Simulation summary

Formula	Space group	Theory	ω$_p$,intra [eV]
Ba$_6$PdPt intermetallic	P312	r2SCAN, from the optical spectrum	1.95